Calculated properties

Within GGA-PBE, rock-salt titanium(III) nitride (10 GPa) is found to have an electronic density of states near the Fermi level (within about 0.2 eV) of 0.408 states/eV per atom, a Fermi-surface average of v_F of 7.218 10⁵ m/s, a G_H of 206.7 GPa, a polycrystalline Young's modulus (Hill) of 510.1 GPa, a second-order elastic constant C11 of 681.7 GPa and a second-order elastic constant C12 of 138.7 GPa. Experiment gives TiN (Fm-3m) at ambient pressure a Young's modulus of 350 GPa. Experiment gives TiN (cubic, Fm-3m) at ambient pressure a shear modulus of 192 GPa, a C11 of 631 GPa and a C12 of 165 GPa. Within GGA-PBEsol, ordered Sc0.8Al0.2N [I4/mmm] is found to have a mean atomic volume of 10.7 Å³/atom. Within RPBE, Au4In7Bi [Amm2] (+1.6% biaxial strain in the (100) plane) is found to have an electronic density of states near the Fermi level (within about 0.4 eV) of 0.375 states/eV per atom and a mean in-plane stress σ_∥ (positive = tensile) of 0.951 GPa. Within optB88-vdW, ordered TiPtGe0.5Si0.5 [R3m] (under biaxial strain of +2% in the (11-20) plane, other dimensions fixed) (remark: doubtful) is found to have an effective mass of electrons of 0.55 m_e.